First-principles data

Compound, Symmetry, Theory, Result
Fr2 I5 P1, #107, PET-MAD-S 1.6 (machine-learned potential), shear modulus (Hill average) 6.14 GPa; Young's modulus (Hill average) 15.61 GPa; elastic constant C11 17.89 GPa; elastic constant C12 6.36 GPa; elastic constant C13 9.25 GPa; elastic constant C33 16.90 GPa
Sc2GaAlN4, P4/mmm, PET-OMAD-S+D3(BJ) (machine-learned potential), shear modulus (Hill average) 167.4 GPa; Young's modulus (Hill average) 401.3 GPa; elastic constant C11 486.8 GPa; elastic constant C12 64.67 GPa; elastic constant C13 124.3 GPa; elastic constant C33 399.4 GPa
Ni3 Y1 Zn2, #65, PET-OMat-S (machine-learned potential), shear modulus (Hill average) 58.75 GPa; Young's modulus (Hill average) 151.9 GPa; Poisson's ratio (Hill average) 0.292; longitudinal speed of sound in a polycrystal 5.180 km/s; transverse speed of sound in a polycrystal 2.805 km/s; elastic Debye temperature 380.7 K
As1 C1 Hf2, #194, SevenNet-l3i5 (machine-learned potential), shear modulus (Hill average) 75.27 GPa; Young's modulus (Hill average) 196.6 GPa; elastic constant C11 260.3 GPa; elastic constant C12 112.3 GPa; elastic constant C13 137.2 GPa; elastic constant C33 223.3 GPa
Hf2 O5 S1 Zn2, #1, PBEsol, shear modulus (Hill average) 61.24 GPa; Young's modulus (Hill average) 163.9 GPa; highest zone-centre vibration of the computed cell 715.1 cm⁻¹; energy of mixing from ZnHfO3 and ZnHfS3 in the R3c structure 27.31 meV/atom; Poisson's ratio (Hill average) 0.338; longitudinal speed of sound in a polycrystal 5.670 km/s
BaCa4Bi2O2, Pmm2, MACE-MPA-0 (machine-learned potential), shear modulus (Hill average) 21.78 GPa; Young's modulus (Hill average) 55.83 GPa; highest zone-centre vibration of the computed cell 390.8 cm⁻¹; Poisson's ratio (Hill average) 0.281; longitudinal speed of sound in a polycrystal 3.776 km/s; transverse speed of sound in a polycrystal 2.083 km/s
Sn3Ge3S3TeSe2, Cm, PBEsol, shear modulus (Hill average) 27.27 GPa; Young's modulus (Hill average) 68.22 GPa; highest zone-centre vibration of the computed cell 203.7 cm⁻¹; energy of mixing from SnGeSTe and SnGeSSe in the R3m structure 4.672 meV/atom; Poisson's ratio (Hill average) 0.251; longitudinal speed of sound in a polycrystal 3.827 km/s
Cu1 Hf1 Zn1, #71, PET-OMAD-S (machine-learned potential), shear modulus (Hill average) 47.71 GPa; Young's modulus (Hill average) 126.0 GPa; Poisson's ratio (Hill average) 0.321; longitudinal speed of sound in a polycrystal 4.022 km/s; transverse speed of sound in a polycrystal 2.067 km/s; elastic Debye temperature 278.0 K